Computed values

vdW-DF2 predicts that Ba2NF in R-3m (+1.6% biaxial strain in the (0001) plane) has a cell volume per atom of 25.0 Å3/atom.

HSE06 hybrid DFT predicts that TaMo5 in Cmmm (-1% biaxial strain in the (001) plane) has a computed electronic band gap of 0.00 eV.

r2SCAN+rVV10 gives ilmenite ZnSnO3 (+1.2% uniaxial strain along [0001]) an elastic strain energy of 0.931 meV per atom and a uniaxial stress σ (positive in tension) of 2.207 GPa.

HSE06 hybrid DFT gives Pb2Sn2HgS5 in Cm (+0.75% biaxial strain in the (010) plane) a unit-cell edge length a of 7.421 Å, a lattice parameter b of 4.190 Å, a cell parameter along the c axis of 16.93 Å, a density of 6.393 g/cm3, a mean nearest-neighbour distance of 2.648 Å and a shortest S–X distance (X in the first shell) of 2.366 Å.

HSE06 hybrid DFT predicts that SnGe5 in Cm has a cell volume per atom of 24.9 Å3/atom.

HLE16 gives CsCdP in P-6m2 (remark: doubtful) an ε∞ (isotropic average) of 6.783 and a n∞ (orientational average) of 2.604.

r2SCAN+rVV10 predicts that CoSn2I6 in C2/m has a lowest zone-center optical phonon frequency (negative if imaginary) of 18.05 1/cm.

r2SCAN+D3(BJ)-ATM predicts that Ca2LaTaO6 in R-3 has a cell volume per atom of 14.3 Å3/atom.